At the DFT-PBEsol level, CrCdTe2(010) in R3m (film thickness 6.7 Å) shows a work function of 4.6 eV.

At the DFT-PBE level, Co4HfZrSi4 in Cmmm shows an energy of formation of -0.8 eV/atom.

At the PBE+D3(BJ) level, In substituting for Mo (site 1 of 3) in Mo3ReSe8 in Pmm2 (1 in 6) shows a lattice constant a of 3.362 Å, a lattice constant b of 12.41 Å, a lattice constant c of 5.774 Å, a mean distance from the doped site to its 6 nearest neighbours of 2.677 Å and a change in volume per atom of 2.388 %.

At the rev-vdW-DF2 level, a substitutional Au dopant (Au_Pd) in fcc Pd (1 of 27 replaced) (remark: doubtful) shows a density of states within about 0.4 eV of the Fermi level of 1.506 states/eV per atom.

According to DFT-PBE, SrTe2(001) in Pa-3 (film thickness 7.9 Å) has an ionization energy of 5.1 eV.

According to DFT-PBE, a neutral Si vacancy in B20 CoSi in P213 (32-atom cell, Co-rich) has a defect formation energy of 1.4 eV.

At the DFT (LDA) level, ordered Sn0.25Si0.25Ge0.5(110) in I-42d (4.2 Å layer with hydrogen surface passivation) shows an ionization energy of 5.1 eV.

According to PBE+D3, a 2D form of CdI2-type SnSe2 (3 ML) has an electron affinity of 5.4 eV. Experimentally, SnSe2 (P-3m1) has an electron affinity of 5.18 eV (n-type).

At the DFT-PBE level, Pb substituting for Tl in Pt2TlS3 in P-3m1 (1 in 6) shows a lattice constant a of 7.222 Å, a lattice constant c of 6.105 Å, a mean distance from the doped site to its 3 nearest neighbours of 2.898 Å and a change in volume per atom of -1.812 %.

According to PET-OMat-S (machine-learned potential), a neutral B vacancy (V_B) (next to 3 N) in AlInBN3 in Cm (relative to the pure elements, supercell of 36 atoms) has a defect formation energy of 5.3 eV.

According to r2SCAN+D3(BJ), a 2D form of 2H-SnS2 (3 ML) has an electron affinity of 5.2 eV. As measured, SnS2 (P-3m1) has an electron affinity of 4.24 eV.

According to r2SCAN+D4, a substitutional Cl impurity at the Se site (Cl_Se) (site 2 of 8) in ordered In0.125Ga0.625Al0.25Se in P3m1 (x_Cl = 4.17%) has a theoretical widest gap near the Fermi level of 1.091 eV and a theoretical gap between filled and empty levels of 0.000 eV.

According to DFT-PBE, a (001)-cut slab of Ti (roughly 12 angstroms thick) has a lattice constant a of 2.902 Å, a mean distance to the nearest neighbour of 2.828 Å and a height between the outermost atoms of 10.10 Å.

According to DFT-PBEsol, NbTiO4(100) in Cmmm (film thickness 6.6 Å) has a density of states within about 0.2 eV of the Fermi level of 0.461 states/eV per atom.

At the MACE-MPA-0 (machine-learned potential) level, the (001) surface of HfTiO4 in P21 (5.0 Å film) shows a surface energy of 2.1 J/m2.

According to DFT (r2SCAN), a 2D form of NbSSe in Pm (2 ML) has a work function of 6.0 eV.

According to PBE+D3(BJ), ordered Sb2Se0.5Te2.5(010) in Cm (film thickness 6.3 Å) (remark: doubtful: it includes the strain energy of another functional's geometry) has a surface energy of 0.6 J/m2.

At the rev-vdW-DF2 level, a substitutional S impurity at the Se site (S_Se) in SnGe2SeTe2 in P3m1 (1 of 4 replaced) shows a substitution energy of -0.1 eV.

At the hybrid DFT (HSE06) level, B1 PbS(110) (film thickness 8.5 Å) shows a theoretical smallest direct gap of 2.144 eV. In the lab, bulk PbS (rocksalt, Fm-3m) shows a smallest direct gap of 0.41 eV (300 K, direct).

At the DFT-PBE level, InNa(110) in Pm-3m (film thickness 10.7 Å) shows a work function of 2.8 eV.

According to DFT-PBE, HfSiO4(110) in F-43m (film thickness 11.7 Å) has a surface energy of 1.5 J/m2.

According to DFT-PBEsol, NbTiGe2(100) in Cmmm (film thickness 3.6 Å) has a work function of 3.7 eV.

At the rVV10 level, a substitutional P impurity at the S site (P_S) (site 2 of 4) in ordered W0.75Mo0.25S2 in P-6m2 (1 of 24 replaced) shows a substitution energy of 1.8 eV.

According to DFT-PBEsol, Zr3Hf3SiC2N3 in Cm has a theoretical band gap of 0.0 eV.